Calculated properties

r2SCAN+D3(BJ) gives SnReS₃Se (space group C2/m) a mean distance from Re to its 6 nearest neighbours of 2.433 Å.
r²SCAN predicts that In substituting for Zn in Sc2RuZn2 (space group I4/mmm) (1 in 10) has a density of states within about 0.4 eV of the Fermi level of 0.381 states/eV per atom.